{"compound": "La2SbTe", "space_group": "Pmmn", "method": "r2SCAN+rVV10", "plasma frequency [eV]": 3.76, "rms Fermi velocity [×10⁵ m/s]": 6.45, "resistivity times mean free path [×10⁻¹⁶ Ω m²]": 23.0, "lowest plasma frequency [eV]": 3.56, "highest plasma frequency [eV]": 3.99, "resistivity times mean free path along best axis [×10⁻¹⁶ Ω m²]": 20.9}
{"compound": "Sc5AsSe4", "space_group": "Immm", "method": "r2SCAN", "plasma frequency [eV]": 5.09, "rms Fermi velocity [×10⁵ m/s]": 6.10, "resistivity times mean free path [×10⁻¹⁶ Ω m²]": 12.2, "lowest plasma frequency [eV]": 4.72, "highest plasma frequency [eV]": 5.49, "resistivity times mean free path along best axis [×10⁻¹⁶ Ω m²]": 10.6}